Within PBEsol, NbW<sub>3</sub>CN<sub>3</sub> (P3m1, No. 156) is found to have a DOS within ~0.2 eV of E<sub>F</sub> of 0.383 states/eV per atom.
Ag<sub>2</sub>CdSn (P3m1, No. 156) (+1.5% isotropic strain within the (10-10) plane) was studied in PBE, where its c lattice constant equals 9.922 Å, its crystallographic density D<sub>x</sub> equals 8.599 g/cm^3, its average nearest-neighbour interatomic distance equals 2.956 Å, its minimum first-shell distance around Sn equals 3.090 Å, its largest Sn–ligand distance in the first coordination shell equals 3.399 Å and its ε<sub>⊥</sub> (normal to the (10-10) plane) equals -2.880 %.
As measured, unstrained OsAs2 (Pnnm) has an optical gap of 0.9 eV (298 K, approximate, diffuse reflectance). OsAs<sub>2</sub> (Pnnm, No. 58) (cell parameters taken from CoAs<sub>2</sub>) was studied in WC, where its calculated band-gap energy equals 0.41 eV.
Within PBE, ZrHfO4 (P-4m2) (remark: doubtful) is found to have a m<sub>h</sub>* (harmonic average over directions) of 1.587 m_e.
AlW<sub>2</sub>Mo<sub>3</sub> (Pm, No. 6) (+1% isotropic strain within the (100) plane) was studied in LDA, where its calculated band-gap energy equals 0.00 eV.
Within LAK, PdCu<sub>5</sub>Sn<sub>2</sub> (Pm, No. 6) (uniaxially strained by +0.5% along [100]) is found to have a DOS within ~0.2 eV of E<sub>F</sub> of 0.284 states/eV per atom.
Within rev-vdW-DF2, Ga<sub>2</sub>AlB<sub>3</sub>N<sub>6</sub> (R3, No. 146) (pressurized to 1.5 GPa) is found to have a mean atomic volume of 10.9 Å^3/atom.
In<sub>2</sub>GaNAs<sub>2</sub> (Imm2, No. 44) (+2.4% isotropic strain within the (010) plane) was studied in PET-OMat-S (machine-learned potential), where its mean atomic volume equals 23.1 Å^3/atom.